Ba2Zn2SnAs4 (C2/m) was studied in r2SCAN+rVV10, where its ⟨q_Bader⟩(Ba) equals 1.31 e, its ⟨q_Bader⟩(Zn) equals 0.45 e, its ⟨q_Bader⟩(Sn) equals 0.64 e and its ⟨q_Bader⟩(As) equals -1.04 e.
Within r2SCAN, Ag4Al5 (P-1) is found to have a ⟨q_Bader⟩(Ag) of -0.75 e and a ⟨q_Bader⟩(Al) of 0.60 e.
Within r2SCAN, Na2MnV2Se6 (C2/m) is found to have an E_form of -1.03 eV per atom.
Pr8CoGa3 (P6_3mc) was studied in r2SCAN, where its second-order elastic constant C11 equals 65.9 GPa, its second-order elastic constant C12 equals 49.6 GPa, its second-order elastic constant C13 equals 35.8 GPa, its second-order elastic constant C33 equals 44.0 GPa and its second-order elastic constant C44 equals 29.9 GPa.